First-principles data

Formula & System & Functional & Remark & Result \\
\hline
a-InGaZnO4 cooled at a rate of 270 × 10¹² K/s & In atom (bonded to 5 O; to 6 O without the defect; 3.60 Å from the defect) at interstitial H (charge +1; as a hydroxyl; nearest metals Ga at 2.4 Å, Zn at 2.5 Å, Ga at 3.2 Å, Ga at 3.3 Å and In at 3.4 Å) & r2SCAN meta-GGA & such values missed their lab check, which had only other elements; a learned potential made the glass; the sign means little, as η is near 1 & quadrupole coupling C_Q of ¹¹⁵In -172 MHz; field-gradient asymmetry η 0.90 \\
non-crystalline In–Ga–Zn oxide with [In]:[Ga]:[Zn] = 3:2:1 & In atom (with a share of the trapped electrons; neighbours O at 2.08, 2.13 and 2.18 Å; nearest metal In at 2.95 Å; 4.0 Å from the defect) at an O vacancy holding one H (charge -1; as H on metal; the missing O was bonded to 2 In, 1 Ga and 1 Zn; nearest metals Ga at 1.9 Å, Zn at 2.1 Å, In at 2.2 Å, In at 2.4 Å and In at 3.6 Å) & HSE06 on r2SCAN geometries & such values missed their lab check, which had only other elements; a learned potential made the glass; it may ionize in a larger cell; metals trap two of the electrons, and in HSE06 such forms are almost never as stable as charge +1 & quadrupole coupling C_Q of ¹¹⁵In -207 MHz; field-gradient asymmetry η 0.78 \\
amorphous In-Ga-Zn oxide (In:Ga:Zn = 1:4:1) & In atom (bonded to 5 O and 1 H; to 6 O without the defect; 1.87 Å from the defect) at interstitial H (charge -1; as H on metal; nearest metals Zn at 1.8 Å, In at 1.9 Å, Ga at 2.9 Å, Zn at 2.9 Å and In at 3.1 Å) & LAK on r2SCAN geometries & such values missed their lab check, which had only other elements; a learned potential made the glass; usually not the lowest form at this charge & quadrupole coupling C_Q of ¹¹⁵In -204 MHz \\
amorphous In-Ga-Zn oxide (In:Ga:Zn = 1:1:2) & In atom (bonded to 5 O and 1 H; to 6 O without the defect; 2.02 Å from the defect) at an O vacancy with one H 4.3 Å away (charge -1; as H on metal; the missing O was bonded to 2 In and 2 Zn; the metals nearest to the vacant site are In at 1.7 Å, Zn at 1.9 Å, Zn at 2.0 Å, Zn at 2.6 Å and Zn at 3.3 Å) & HSE06 on r2SCAN geometries & such values missed their lab check, which had only other elements; a learned potential made the glass; it may ionize in a larger cell; metals trap two of the electrons, and in HSE06 such forms are almost never as stable as charge +1; includes a lasting rearrangement of the glass & quadrupole coupling C_Q of ¹¹⁵In 208 MHz \\